Calculated properties

formula & symmetry & functional & theoretical electronic band gap [eV] \\
\hline
Ce2 S5 U1 & Pnma & HSE & 1.5 \\
O6 Ta1 V1 Zr1 & P42nm & HSE & 3.0 \\